Relaxed structures from a DFT study of Pt on Sn's site in Zn2SnO4 (P4122)

They can include metastable forms and reference structures, such as a clean host or a free molecule. Learned potentials proposed many of the starting structures, and made any amorphous part.

A periodic cell (O64PtSn15Zn32), relaxed in r2SCAN with forces of up to 0.59 eV/Å left:
112
Lattice="6.133 6.133 -8.6148 6.133 -6.133 -8.6148 -6.133 6.133 -8.6148" pbc="T T T"
Zn 4.754 6.132 -23.695
O 4.559 3.203 -21.626
O 4.566 6.072 -21.592
O 7.708 3.206 -21.454
Sn 3.07 4.693 -21.54
Zn 6.137 4.764 -21.543
Zn 4.573 7.69 -20.46
O 2.926 4.548 -19.472
Sn 7.566 3.066 -19.385
O 6.194 4.569 -19.438
O 2.922 1.554 -19.267
O 6.196 1.564 -19.33
O 9.059 1.576 -19.302
O 2.924 7.706 -19.302
Zn 4.566 4.58 -18.321
O 1.601 0.097 -17.298
O 7.697 0.06 -17.284
O 1.583 2.922 -17.313
O 7.707 2.929 -17.316
O 1.57 6.193 -17.284
O 1.579 9.068 -17.321
O 4.534 0.094 -17.168
O 10.7 0.059 -17.182
Zn 0.013 1.371 -17.229
Zn 6.119 1.371 -17.234
Sn 9.199 1.436 -17.234
Pt 3.071 1.489 -17.221
O 4.55 2.924 -17.155
O 4.562 6.194 -17.182
Sn 3.066 7.576 -17.232
Zn 1.565 4.579 -16.146
O 3.209 1.553 -15.189
O 9.339 1.577 -15.164
O 3.208 7.706 -15.163
Zn 4.731 0.001 -15.093
O -0.064 1.565 -15.134
O 6.076 1.561 -15.131
Sn -1.434 3.067 -15.081
Sn 4.695 3.053 -15.081
Zn -1.381 6.136 -15.078
Zn 4.749 6.127 -15.082
O -0.057 7.697 -15.136
Sn -1.423 9.203 -15.082
O 3.208 -1.587 -14.991
O 6.067 -1.56 -15.028
O 9.343 -1.579 -14.994
O 3.205 4.548 -14.994
O -0.062 4.57 -15.027
O 6.065 4.561 -15.031
O -0.048 10.705 -15.037
Zn 1.555 1.558 -14.018
Zn 7.69 1.555 -14.004
Zn 1.559 7.691 -14.005
O 4.561 -2.928 -13.007
O 4.56 -0.056 -12.98
O -1.577 3.205 -13.011
O 4.547 3.194 -13.015
O -1.574 6.079 -12.972
O 4.561 6.067 -12.979
Sn 3.067 -1.438 -12.927
Zn 6.13 -1.366 -12.925
O 1.573 -0.056 -12.877
O 7.703 -0.065 -12.872
Sn 3.062 4.689 -12.927
Zn -0.006 4.764 -12.922
Zn 6.133 4.765 -12.924
O 1.566 6.072 -12.874
O 7.718 -2.937 -12.835
O 1.57 3.203 -12.84
O 7.704 3.208 -12.843
Zn 4.57 1.555 -11.842
Zn -1.558 7.691 -11.828
Zn 4.576 7.686 -11.846
O 2.926 -1.576 -10.857
O -3.207 4.546 -10.86
O 2.923 4.555 -10.857
Sn 7.565 -3.078 -10.769
O 6.197 -1.571 -10.819
Zn 1.38 0.003 -10.772
Zn 7.516 -0.006 -10.769
Sn 1.425 3.069 -10.77
Sn 7.563 3.064 -10.774
O 0.048 4.571 -10.815
O 6.196 4.572 -10.822
Zn 1.378 6.131 -10.771
O 6.19 -4.574 -10.719
O 0.057 1.563 -10.713
O 2.922 1.58 -10.687
O 6.192 1.56 -10.717
Zn 4.572 -1.559 -9.697
Zn -1.586 4.603 -9.684
Zn 4.572 4.574 -9.699
O 1.57 0.059 -8.668
O 1.575 2.929 -8.7
O 4.561 0.059 -8.567
Zn 0 1.371 -8.615
Sn 3.066 1.439 -8.619
Zn 6.132 1.37 -8.618
O 4.558 -3.205 -8.534
O -1.579 2.935 -8.53
O 4.558 2.928 -8.536
Zn -4.546 4.604 -7.552
Zn 1.558 -1.557 -7.537
Zn 1.558 4.576 -7.536
O 3.21 1.58 -6.55
O -0.06 1.561 -6.517
Sn -1.432 3.063 -6.462
O 3.205 -1.575 -6.379
Zn 1.562 1.557 -5.393
Sn 3.066 -1.438 -4.31
O 1.571 -0.056 -4.256
Zn 1.4 -0.001 -2.142

A periodic cell (O64PtSn15Zn32, charge +2), relaxed in r2SCAN with forces of up to 0.15 eV/Å left:
112
Lattice="6.133 6.133 -8.6148 6.133 -6.133 -8.6148 -6.133 6.133 -8.6148" pbc="T T T"
Zn 4.739 6.119 -23.696
O 6.085 4.574 -23.649
O 4.57 3.202 -21.621
O 4.574 6.073 -21.603
Sn 3.079 4.688 -21.549
Zn 6.143 4.755 -21.543
O 7.714 3.204 -21.45
O 2.931 4.553 -19.472
Sn 7.578 3.072 -19.38
O 6.2 4.566 -19.438
O 2.928 1.547 -19.262
O 6.187 1.555 -19.283
O 9.061 1.572 -19.304
O 2.928 7.714 -19.305
Zn 4.574 4.605 -18.334
O 1.631 0.133 -17.278
O 7.696 0.052 -17.284
O 1.633 2.912 -17.305
O 7.705 2.92 -17.31
O 1.578 6.201 -17.289
O 1.584 9.081 -17.321
O 4.513 0.135 -17.193
O 10.713 0.057 -17.184
Zn 6.161 1.394 -17.229
Sn 9.201 1.424 -17.235
Pt 3.07 1.494 -17.233
O 4.511 2.911 -17.167
O 4.569 6.2 -17.182
Sn 3.075 7.588 -17.234
Zn 1.567 4.607 -16.138
O 3.216 1.549 -15.205
O 6.067 1.545 -15.179
O -0.045 1.555 -15.188
O 9.347 1.571 -15.165
O 3.216 7.715 -15.164
Zn 4.724 -0.013 -15.066
Sn -1.435 3.071 -15.085
Sn 4.697 3.066 -15.072
Zn -1.375 6.141 -15.078
Zn 4.752 6.136 -15.082
O -0.046 7.695 -15.14
Sn -1.42 9.193 -15.08
O 3.221 -1.565 -15.003
O 6.07 -1.554 -15.031
O 9.349 -1.582 -15.001
O -0.057 4.565 -15.03
O 3.212 4.555 -15
O 6.069 4.557 -15.037
Zn 1.552 1.557 -14.013
Zn 7.695 1.553 -14.009
Zn 1.566 7.689 -14.007
O 4.57 -2.923 -13.004
O 4.57 -0.052 -12.985
O -1.567 3.203 -13.017
O 4.553 3.191 -13.018
O -1.565 6.076 -12.973
O 4.574 6.069 -12.977
Sn 3.073 -1.436 -12.922
Zn 6.138 -1.373 -12.925
O 1.576 -0.056 -12.882
O 7.706 -0.067 -12.878
Sn 3.068 4.695 -12.925
Zn 0.001 4.753 -12.925
Zn 6.139 4.76 -12.926
O 1.568 6.074 -12.866
O 7.723 -2.942 -12.835
O 1.578 3.203 -12.847
O 7.707 3.209 -12.85
Zn -1.554 1.554 -11.845
Zn 4.571 1.555 -11.832
Zn -1.544 7.691 -11.842
Zn 4.578 7.686 -11.845
O 2.934 -1.574 -10.855
O 2.927 4.547 -10.858
O -3.209 4.569 -10.852
Sn 7.58 -3.07 -10.784
O 6.209 -1.575 -10.813
Zn 1.39 0.006 -10.775
Zn 7.528 0.004 -10.774
Sn 1.428 3.06 -10.771
Sn 7.562 3.062 -10.778
O 0.06 4.574 -10.821
O 6.207 4.581 -10.82
Zn 1.403 6.12 -10.773
O 6.206 -4.586 -10.675
O 0.058 1.558 -10.714
O 2.926 1.574 -10.686
O 6.196 1.558 -10.713
Zn 4.577 -1.551 -9.694
Zn -1.564 4.584 -9.704
Zn 4.578 4.562 -9.699
O 1.573 0.058 -8.677
O 1.578 2.917 -8.702
Zn 6.118 -4.739 -8.626
O 4.574 0.055 -8.561
Zn 0.01 1.378 -8.618
Sn 3.076 1.432 -8.616
Zn 6.135 1.375 -8.619
O 4.57 -3.216 -8.542
O -1.572 2.95 -8.534
O 4.568 2.921 -8.537
Zn 1.565 -1.545 -7.542
Zn -4.558 4.585 -7.538
Zn 1.564 4.558 -7.54
O -0.053 1.559 -6.525
O 3.217 1.573 -6.549
Sn -1.419 3.062 -6.463
O 3.212 -1.574 -6.386
Zn 1.57 1.556 -5.405
Sn 3.071 -1.438 -4.319
O 1.575 -0.053 -4.255
Zn 1.419 -0.009 -2.175

A periodic cell (O64PtSn15Zn32, charge +1, atomic moments summing to 0.9 μB), relaxed in r2SCAN with forces of up to 0.19 eV/Å left:
112
Lattice="6.133 6.133 -8.6148 6.133 -6.133 -8.6148 -6.133 6.133 -8.6148" pbc="T T T"
Zn 4.745 6.12 -23.698
O 4.561 3.201 -21.624
O 4.569 6.072 -21.601
O 7.709 3.201 -21.451
Zn 6.138 4.759 -21.542
Zn 4.574 7.686 -20.461
O 2.928 4.545 -19.475
Sn 7.571 3.066 -19.384
O 6.194 4.561 -19.437
O 2.922 1.545 -19.27
O 6.184 1.557 -19.292
O 9.058 1.572 -19.302
O 2.925 7.71 -19.304
Zn 4.568 4.596 -18.331
O 1.629 0.126 -17.28
O 7.693 0.053 -17.282
O 1.63 2.911 -17.308
O 7.703 2.921 -17.313
O 1.574 6.194 -17.289
O 1.582 9.077 -17.322
O 4.507 0.124 -17.189
O 10.706 0.054 -17.187
Zn 6.15 1.388 -17.228
Sn 9.199 1.426 -17.235
Pt 3.07 1.488 -17.238
O 4.507 2.91 -17.161
O 4.561 6.192 -17.182
Sn 3.068 7.58 -17.234
Zn 1.565 4.598 -16.14
O 3.212 1.545 -15.202
O -0.049 1.559 -15.177
O 6.069 1.553 -15.169
O 9.343 1.573 -15.168
O 3.21 7.71 -15.165
Zn 4.728 -0.009 -15.069
Sn -1.437 3.067 -15.084
Sn 4.695 3.06 -15.071
Zn -1.378 6.136 -15.081
Zn 4.753 6.131 -15.081
O -0.053 7.693 -15.136
Sn -1.424 9.194 -15.085
O 3.211 -1.573 -15.001
O 6.064 -1.557 -15.035
O 9.344 -1.585 -14.999
O 3.205 4.545 -14.998
O -0.06 4.563 -15.032
O 6.065 4.555 -15.039
O -0.052 10.703 -15.037
Zn 1.551 1.557 -14.014
Zn 7.694 1.554 -14.008
Zn 1.562 7.688 -14.006
O 4.564 -2.928 -13.006
O 4.562 -0.056 -12.981
O -1.574 3.199 -13.017
O 4.55 3.19 -13.017
O -1.57 6.074 -12.971
O 4.566 6.066 -12.977
Sn 3.067 -1.441 -12.924
Zn 6.132 -1.37 -12.925
Sn 9.205 -1.439 -12.935
O 1.573 -0.059 -12.884
O 7.702 -0.066 -12.879
Sn 3.065 4.691 -12.925
Zn -0.003 4.76 -12.925
Zn 6.135 4.761 -12.925
O 1.567 6.072 -12.869
O 7.719 -2.941 -12.837
O 1.573 3.202 -12.846
O 7.704 3.207 -12.847
Zn 4.569 1.554 -11.835
Zn -1.549 7.689 -11.841
Zn 4.574 7.684 -11.845
O 2.928 -1.579 -10.857
O 2.924 4.548 -10.859
O -3.209 4.559 -10.855
Sn 7.572 -3.076 -10.782
O 6.203 -1.579 -10.814
Zn 1.38 0.001 -10.775
Zn 7.515 -0.002 -10.774
Sn 1.427 3.06 -10.773
Sn 7.561 3.061 -10.777
O 0.055 4.569 -10.818
O 6.203 4.577 -10.817
Zn 1.39 6.12 -10.771
O 6.198 -4.58 -10.685
O 0.056 1.559 -10.716
O 2.922 1.573 -10.689
O 6.193 1.559 -10.717
Zn 4.571 -1.555 -9.697
Zn -1.57 4.584 -9.701
Zn 4.573 4.561 -9.7
O 1.57 0.056 -8.673
O 1.575 2.921 -8.704
Zn 6.118 -4.745 -8.626
O 4.565 0.054 -8.567
Zn 0.004 1.368 -8.617
Sn 3.069 1.434 -8.619
Zn 6.131 1.368 -8.618
O 4.564 -3.214 -8.54
O -1.578 2.944 -8.533
O 4.56 2.922 -8.537
Zn 1.562 -1.551 -7.541
Zn -4.56 4.585 -7.539
Zn 1.56 4.559 -7.54
O -0.058 1.56 -6.521
O 3.212 1.574 -6.549
Sn -1.428 3.061 -6.462
O 3.207 -1.578 -6.383
Zn 1.565 1.554 -5.402
Sn 3.068 -1.441 -4.317
O 1.572 -0.057 -4.258
Zn 1.407 -0.009 -2.169

A periodic cell (O160PtSn39Zn80), relaxed in r2SCAN with forces of up to 0.12 eV/Å left:
280
Lattice="6.133 12.266 -8.6148 6.133 12.266 8.6148 12.266 -6.133 -8.6148" pbc="T T T"
Zn 17.022 6.134 -15.075
O 18.337 7.7 -15.126
O 16.827 3.208 -13.01
O 16.833 6.073 -12.975
O 16.819 9.341 -13.006
Sn 15.333 4.698 -12.924
O 13.833 6.074 -12.87
Zn 18.397 10.89 -12.922
O 13.836 9.34 -12.835
O 19.978 9.33 -12.843
Zn 16.84 7.694 -11.85
O 15.193 4.555 -10.853
O 15.187 10.69 -10.851
Zn 13.643 -0.004 -10.766
Sn 13.7 3.064 -10.77
O 12.326 4.566 -10.823
Zn 13.643 6.134 -10.769
Sn 13.689 9.203 -10.764
Sn 19.83 9.194 -10.772
O 12.312 10.705 -10.806
O 18.457 10.697 -10.823
Zn 19.775 12.263 -10.768
O 12.327 1.563 -10.715
O 15.196 1.577 -10.686
O 12.322 7.698 -10.713
O 15.191 7.715 -10.687
O 18.455 7.696 -10.716
O 18.458 13.83 -10.715
O 21.328 13.841 -10.685
Zn 10.705 4.581 -9.697
Zn 16.839 4.577 -9.697
Zn 10.678 10.745 -9.678
Zn 16.836 10.711 -9.698
O 13.836 0.057 -8.666
O 13.844 2.925 -8.699
O 13.832 6.192 -8.67
O 7.713 9.074 -8.694
O 13.842 9.059 -8.696
O 13.822 12.328 -8.666
O 19.965 12.324 -8.667
O 7.746 12.364 -8.676
O 19.976 15.191 -8.699
Zn 12.288 -4.764 -8.603
O 10.7 0.06 -8.561
Zn 12.268 1.374 -8.614
Sn 15.335 1.434 -8.616
O 10.697 6.197 -8.562
O 16.832 6.191 -8.562
Zn 12.265 7.511 -8.614
Zn 18.399 7.508 -8.615
Sn 9.199 7.576 -8.614
Sn 15.333 7.567 -8.618
O 16.828 12.324 -8.56
Zn 12.244 13.645 -8.619
Zn 18.397 13.641 -8.616
Sn 15.326 13.698 -8.613
Sn 21.466 13.698 -8.614
O 10.689 2.931 -8.533
O 10.686 9.074 -8.529
O 16.821 9.063 -8.533
O 10.655 12.367 -8.544
O 16.818 15.194 -8.532
Zn 13.834 -1.557 -7.529
Zn 7.686 4.574 -7.542
Zn 13.821 4.572 -7.544
Zn 7.717 10.743 -7.538
Zn 13.819 10.708 -7.54
Zn 19.954 10.703 -7.542
Zn 19.956 16.838 -7.543
O 9.345 13.816 -6.579
O 9.34 -4.554 -6.546
Sn 10.832 -3.064 -6.463
Zn 10.889 0.001 -6.46
O 9.34 1.578 -6.545
O 12.207 1.567 -6.514
O 15.475 1.576 -6.545
Sn 10.833 3.068 -6.462
Zn 10.888 6.133 -6.462
Zn 17.022 6.132 -6.461
O 6.074 7.698 -6.514
O 9.342 7.709 -6.543
O 12.208 7.699 -6.515
O 15.474 7.709 -6.546
O 18.339 7.7 -6.515
Sn 4.708 9.205 -6.467
Sn 10.836 9.199 -6.46
Sn 16.965 9.201 -6.462
Zn 10.865 12.268 -6.469
Zn 17.023 12.266 -6.46
O 12.208 13.829 -6.515
O 15.474 13.843 -6.543
O 18.34 13.832 -6.515
O 21.61 13.845 -6.544
Sn 10.831 15.323 -6.465
Sn 16.966 15.334 -6.463
Zn 17.023 18.399 -6.461
O 9.335 -1.577 -6.377
O 12.208 -1.565 -6.407
O 9.335 4.555 -6.378
O 12.207 4.568 -6.408
O 15.47 4.553 -6.379
O 6.084 10.707 -6.416
O 9.339 10.68 -6.368
O 12.201 10.707 -6.412
O 15.469 10.688 -6.378
O 18.341 10.699 -6.404
O 12.201 16.827 -6.413
O 15.47 16.821 -6.378
O 18.341 16.833 -6.408
O 21.607 16.821 -6.38
Zn 7.693 1.554 -5.388
Zn 13.828 1.554 -5.389
Zn 7.695 7.688 -5.389
Zn 13.829 7.687 -5.39
Zn 7.697 13.817 -5.403
Zn 13.824 13.82 -5.391
Zn 19.962 13.817 -5.39
Zn 19.96 19.956 -5.388
O 10.696 -0.06 -4.36
O 4.551 3.196 -4.382
O 10.688 3.207 -4.391
O 16.822 3.206 -4.389
O 4.564 6.069 -4.358
O 10.698 6.073 -4.361
O 16.831 6.074 -4.361
O 10.693 9.339 -4.388
O 16.823 9.34 -4.391
O 10.695 12.209 -4.361
O 16.835 12.204 -4.358
O 10.68 15.46 -4.396
O 16.822 15.473 -4.392
O 10.7 18.334 -4.359
O 16.831 18.34 -4.361
Zn 6.125 -1.372 -4.299
Sn 9.194 -1.434 -4.307
O 7.695 -0.059 -4.25
O 13.832 -0.061 -4.254
Sn 9.197 4.7 -4.308
Sn 15.332 4.699 -4.309
Zn 6.131 4.755 -4.305
Zn 12.265 4.758 -4.307
O 7.697 6.074 -4.252
O 13.832 6.074 -4.254
Sn 9.2 10.83 -4.303
Sn 15.331 10.832 -4.308
Zn 6.136 10.891 -4.31
Zn 12.264 10.896 -4.311
Zn 18.4 10.885 -4.302
O 7.703 12.208 -4.256
O 13.832 12.208 -4.252
O 19.965 12.202 -4.252
Sn 9.198 16.962 -4.307
Zn 12.267 17.02 -4.31
Sn 15.331 16.966 -4.309
Zn 18.399 17.024 -4.307
O 13.83 18.34 -4.255
O 7.709 3.204 -4.223
O 13.844 3.203 -4.225
O 7.711 9.336 -4.223
O 13.843 9.337 -4.226
O 19.983 9.323 -4.213
O 13.842 15.47 -4.225
O 19.979 15.468 -4.226
Zn 4.568 1.551 -3.202
Zn 10.709 1.56 -3.234
Zn 4.578 7.694 -3.238
Zn 10.712 7.692 -3.234
Zn 16.849 7.693 -3.232
Zn 10.709 13.821 -3.228
Zn 16.845 13.827 -3.236
Zn 10.711 19.957 -3.234
Zn 16.841 19.96 -3.233
Sn 7.566 3.064 -2.153
Sn 13.699 3.064 -2.155
O 2.925 4.55 -2.234
O 6.191 4.565 -2.204
O 9.058 4.555 -2.238
O 12.326 4.565 -2.208
O 15.193 4.555 -2.238
Zn 7.509 6.131 -2.152
Zn 13.645 6.132 -2.153
Sn 7.565 9.196 -2.153
Sn 13.699 9.198 -2.156
O 6.193 10.698 -2.208
O 9.059 10.687 -2.235
O 12.325 10.7 -2.209
O 15.192 10.688 -2.238
O 18.463 10.693 -2.198
Zn 7.509 12.264 -2.154
Zn 13.643 12.265 -2.153
Sn 13.699 15.331 -2.155
O 9.058 16.817 -2.237
O 12.324 16.831 -2.209
O 15.191 16.822 -2.238
Zn 13.642 18.399 -2.152
Sn 13.698 21.465 -2.151
Zn 7.507 -0.001 -2.15
O 6.192 1.565 -2.096
O 9.061 1.577 -2.069
O 6.191 7.697 -2.099
O 9.063 7.71 -2.071
O 12.326 7.696 -2.099
O 15.197 7.711 -2.073
O 18.456 7.694 -2.093
Sn 19.832 9.189 -2.144
O 9.06 13.84 -2.07
O 12.325 13.831 -2.098
O 15.196 13.845 -2.072
O 12.324 19.965 -2.097
O 15.192 19.976 -2.07
O 2.92 1.55 -2.023
Zn 4.564 4.579 -1.086
Zn 10.705 4.576 -1.082
Zn 16.839 4.579 -1.083
Zn 10.707 10.71 -1.081
Zn 16.837 10.711 -1.081
Zn 10.705 16.842 -1.079
O 1.586 2.918 -0.072
O 7.705 2.928 -0.083
O 7.702 6.192 -0.053
O 13.841 6.192 -0.055
O 7.711 9.057 -0.083
O 13.847 9.059 -0.085
O 7.699 12.324 -0.053
O 13.834 12.325 -0.054
O 7.709 15.191 -0.085
O 13.842 15.193 -0.084
O 13.833 18.463 -0.051
Pt 3.067 1.501 0.006
Zn 6.135 7.507 0.002
Zn 12.272 7.506 0.002
Sn 9.204 7.566 -0.001
Sn 15.343 7.567 -0.003
Zn 12.266 13.642 0.002
Sn 9.2 13.698 0
Sn 15.334 13.701 -0.001
Zn 12.267 19.777 0.002
O 4.543 2.923 0.079
O 4.567 6.189 0.054
O 10.703 6.191 0.054
O 16.842 6.192 0.055
O 4.557 9.061 0.083
O 10.691 9.062 0.083
O 16.826 9.065 0.083
O 10.7 12.324 0.054
O 10.687 15.194 0.086
O 10.7 18.456 0.056
O 10.689 21.327 0.08
Zn 7.688 4.571 1.073
Zn 7.688 10.704 1.073
Zn 13.82 10.705 1.072
O 6.073 7.698 2.101
O 9.341 7.711 2.07
O 12.208 7.699 2.1
O 9.339 13.839 2.07
O 12.207 13.831 2.101
O 3.206 4.55 2.241
Zn 4.756 6.131 2.154
Sn 4.702 9.201 2.154
Sn 10.835 9.201 2.153
O 6.075 10.701 2.21
O 9.337 10.687 2.237
O 12.207 10.702 2.21
Zn 10.888 12.266 2.157
Sn 10.832 15.329 2.159
O 9.334 16.815 2.241
O 12.204 16.831 2.212
Zn 10.888 18.399 2.156
Zn 7.694 7.689 3.226
Zn 7.693 13.817 3.225
O 10.688 9.34 4.223
Sn 9.196 10.831 4.306
Zn 6.133 10.896 4.315
O 10.692 12.211 4.262
Sn 9.197 16.958 4.312
O 7.707 9.337 4.391
O 7.702 12.21 4.367
O 6.199 10.707 6.416
O 9.06 10.681 6.373
Zn 7.535 12.267 6.476

A periodic cell (O160PtSn39Zn80, charge +2), relaxed in r2SCAN:
280
Lattice="6.133 12.266 -8.6148 6.133 12.266 8.6148 12.266 -6.133 -8.6148" pbc="T T T"
O 18.348 7.698 -15.176
Zn 17.002 6.13 -15.077
O 16.829 3.214 -13.013
O 16.835 6.081 -12.991
O 16.824 9.338 -13.013
Sn 15.331 4.7 -12.927
O 13.833 6.078 -12.869
O 19.978 9.329 -12.851
Zn 18.395 10.892 -12.922
O 13.837 9.345 -12.835
Zn 16.837 7.693 -11.846
O 15.195 4.56 -10.857
O 15.192 10.693 -10.85
Zn 13.645 0.007 -10.77
Sn 13.7 3.07 -10.771
O 12.326 4.571 -10.824
Zn 13.646 6.137 -10.77
Sn 13.695 9.204 -10.765
Sn 19.828 9.194 -10.773
O 12.322 10.715 -10.806
O 18.459 10.698 -10.829
Zn 19.776 12.264 -10.768
O 12.326 1.566 -10.713
O 15.196 1.578 -10.687
O 12.322 7.704 -10.71
O 15.192 7.716 -10.686
O 18.454 7.695 -10.718
O 18.457 13.829 -10.714
O 21.326 13.841 -10.688
Zn 10.703 4.585 -9.698
Zn 16.84 4.58 -9.698
Zn 10.693 10.725 -9.703
Zn 16.844 10.709 -9.694
O 13.835 0.062 -8.669
O 13.843 2.929 -8.699
O 13.833 6.196 -8.671
O 7.715 9.091 -8.693
O 13.843 9.062 -8.695
O 13.822 12.332 -8.667
O 19.965 12.323 -8.671
O 7.758 12.402 -8.658
O 19.974 15.191 -8.699
Zn 12.251 -4.73 -8.616
O 10.7 0.064 -8.561
Zn 12.264 1.386 -8.616
Sn 15.336 1.442 -8.616
O 10.698 6.205 -8.562
O 16.835 6.193 -8.561
Zn 12.268 7.512 -8.616
Zn 18.398 7.512 -8.615
Sn 9.199 7.581 -8.615
Sn 15.335 7.569 -8.616
O 16.833 12.323 -8.559
O 10.638 12.399 -8.569
Zn 18.4 13.643 -8.614
Zn 12.279 13.668 -8.61
Sn 15.338 13.699 -8.615
Sn 21.465 13.7 -8.616
O 10.688 2.935 -8.534
O 10.687 9.089 -8.534
O 16.826 9.062 -8.53
O 16.817 15.197 -8.531
Zn 13.831 -1.526 -7.517
Zn 7.685 4.577 -7.543
Zn 13.823 4.577 -7.54
Zn 7.706 10.733 -7.525
Zn 13.828 10.707 -7.539
Zn 19.952 10.703 -7.545
Zn 19.951 16.837 -7.546
O 9.344 13.817 -6.59
O 12.2 13.82 -6.56
O 9.342 -4.551 -6.547
Sn 10.823 -3.057 -6.465
Zn 10.887 0.006 -6.46
O 9.34 1.581 -6.545
O 12.207 1.569 -6.518
O 15.477 1.576 -6.544
Sn 10.831 3.072 -6.463
Zn 10.887 6.135 -6.464
Zn 17.022 6.134 -6.461
O 6.077 7.702 -6.518
O 9.344 7.724 -6.546
O 12.211 7.702 -6.522
O 15.477 7.71 -6.543
O 18.341 7.698 -6.514
Sn 4.704 9.205 -6.468
Sn 10.844 9.203 -6.462
Sn 16.969 9.2 -6.457
Zn 10.852 12.262 -6.456
Zn 17.026 12.265 -6.459
O 15.47 13.845 -6.546
O 18.339 13.832 -6.516
O 21.61 13.843 -6.545
Sn 10.826 15.332 -6.456
Sn 16.967 15.336 -6.461
Zn 17.022 18.403 -6.461
O 9.333 -1.572 -6.378
O 12.208 -1.568 -6.412
O 6.072 4.568 -6.401
O 9.333 4.56 -6.378
O 12.206 4.573 -6.408
O 15.473 4.559 -6.375
O 6.078 10.715 -6.423
O 9.348 10.704 -6.383
O 12.196 10.722 -6.425
O 15.473 10.688 -6.376
O 18.345 10.698 -6.398
O 12.198 16.823 -6.423
O 15.47 16.825 -6.378
O 18.34 16.837 -6.406
O 21.606 16.826 -6.384
Zn 7.697 1.557 -5.392
Zn 13.826 1.56 -5.389
Zn 7.695 7.688 -5.39
Zn 13.831 7.688 -5.39
Zn 7.687 13.82 -5.401
Zn 13.83 13.821 -5.395
Zn 19.961 13.819 -5.39
Zn 19.956 19.959 -5.385
O 10.696 -0.059 -4.363
O 4.553 3.196 -4.377
O 10.687 3.209 -4.392
O 16.826 3.211 -4.386
O 4.566 6.071 -4.358
O 10.7 6.078 -4.365
O 16.837 6.078 -4.352
O 10.692 9.349 -4.394
O 16.829 9.339 -4.381
O 10.695 12.219 -4.374
O 16.833 12.206 -4.356
O 10.679 15.452 -4.4
O 16.82 15.475 -4.392
O 10.701 18.333 -4.364
O 16.832 18.343 -4.363
Zn 6.13 -1.373 -4.303
Sn 9.195 -1.433 -4.307
O 13.832 -0.061 -4.257
Sn 9.199 4.7 -4.309
Sn 15.332 4.702 -4.306
Zn 6.133 4.757 -4.306
Zn 12.265 4.757 -4.308
O 13.832 6.078 -4.251
Sn 9.199 10.834 -4.303
Sn 15.331 10.834 -4.309
Zn 6.133 10.89 -4.31
Zn 12.265 10.894 -4.311
Zn 18.396 10.89 -4.303
O 7.7 12.214 -4.267
O 13.827 12.212 -4.26
Sn 9.198 16.963 -4.304
Zn 12.268 17.023 -4.308
Sn 15.33 16.967 -4.309
Zn 18.398 17.024 -4.307
O 13.829 18.343 -4.255
O 7.694 -0.05 -4.24
O 7.704 3.201 -4.216
O 13.842 3.207 -4.226
O 7.698 6.076 -4.25
O 7.713 9.342 -4.23
O 13.841 9.342 -4.229
O 19.984 9.318 -4.208
O 19.963 12.201 -4.248
O 13.833 15.471 -4.234
O 19.977 15.471 -4.228
Zn 4.58 1.556 -3.209
Zn 10.713 1.563 -3.237
Zn 4.578 7.699 -3.239
Zn 10.713 7.696 -3.236
Zn 16.841 7.692 -3.224
Zn 10.704 13.817 -3.212
Zn 16.843 13.831 -3.235
Zn 10.708 19.958 -3.235
Zn 16.843 19.96 -3.235
Zn 7.529 -0.001 -2.152
Sn 13.698 3.064 -2.155
O 2.927 4.551 -2.232
O 6.191 4.563 -2.199
O 9.059 4.561 -2.236
O 12.325 4.567 -2.21
O 15.191 4.559 -2.236
Zn 7.514 6.138 -2.154
Zn 13.642 6.133 -2.154
Sn 7.565 9.2 -2.156
Sn 13.695 9.203 -2.157
Sn 19.839 9.201 -2.152
O 6.193 10.702 -2.214
O 9.058 10.695 -2.239
O 12.323 10.706 -2.213
O 15.189 10.694 -2.239
O 18.467 10.691 -2.188
Zn 7.508 12.266 -2.153
Zn 13.645 12.269 -2.154
Sn 13.697 15.333 -2.158
O 9.058 16.815 -2.24
O 12.322 16.834 -2.212
O 15.187 16.827 -2.24
Zn 13.642 18.4 -2.152
Sn 13.69 21.468 -2.152
O 9.057 1.58 -2.069
Sn 7.575 3.073 -2.149
O 6.191 7.698 -2.1
O 9.064 7.717 -2.073
O 12.325 7.7 -2.098
O 15.197 7.716 -2.07
O 9.055 13.839 -2.07
O 12.324 13.831 -2.097
O 15.192 13.847 -2.073
O 12.321 19.967 -2.093
O 15.191 19.991 -2.069
O 2.922 1.553 -2.018
O 6.182 1.564 -2.049
O 18.464 7.689 -2.05
Zn 4.568 4.598 -1.095
Zn 10.709 4.582 -1.079
Zn 16.834 4.579 -1.083
Zn 10.707 10.715 -1.08
Zn 16.831 10.722 -1.083
Zn 10.706 16.843 -1.077
O 1.627 2.912 -0.063
O 7.697 2.925 -0.075
O 7.7 6.198 -0.055
O 13.831 6.194 -0.055
O 7.708 9.062 -0.085
O 13.846 9.064 -0.086
O 7.696 12.327 -0.053
O 13.83 12.33 -0.054
O 7.707 15.19 -0.086
O 13.839 15.196 -0.086
O 13.831 18.472 -0.052
Pt 3.066 1.496 0.003
Zn 6.134 7.517 0
Zn 12.264 7.515 0
Sn 9.202 7.573 -0.002
Sn 15.328 7.568 -0.001
Zn 12.265 13.648 0.002
Sn 9.198 13.701 0.001
Sn 15.332 13.706 -0.002
Zn 12.263 19.78 0.001
O 4.506 2.91 0.07
O 4.567 6.191 0.057
O 10.701 6.197 0.055
O 16.842 6.2 0.053
O 4.56 9.064 0.084
O 10.691 9.068 0.083
O 16.834 9.062 0.076
O 10.7 12.328 0.055
O 10.688 15.194 0.085
O 10.701 18.458 0.057
O 10.69 21.329 0.078
Zn 7.698 4.587 1.077
Zn 7.686 10.707 1.071
Zn 13.815 10.711 1.072
O 6.076 7.701 2.099
O 9.341 7.716 2.071
O 12.208 7.705 2.098
O 9.342 13.84 2.073
O 12.208 13.831 2.102
O 3.206 4.55 2.236
Zn 4.759 6.14 2.157
Sn 4.702 9.205 2.155
Sn 10.833 9.205 2.153
O 6.078 10.704 2.215
O 9.336 10.695 2.239
O 12.206 10.707 2.215
Zn 10.888 12.269 2.155
Sn 10.834 15.331 2.158
O 9.335 16.814 2.241
Zn 10.888 18.4 2.155
Zn 7.696 7.693 3.227
Zn 7.696 13.818 3.217
O 10.688 9.347 4.228
Sn 9.197 10.835 4.304
Zn 6.131 10.893 4.314
O 10.696 12.215 4.27
Sn 9.199 16.963 4.305
O 7.708 9.347 4.395
O 7.701 12.22 4.38
O 6.205 10.722 6.427
O 9.052 10.704 6.385
Zn 7.548 12.263 6.46
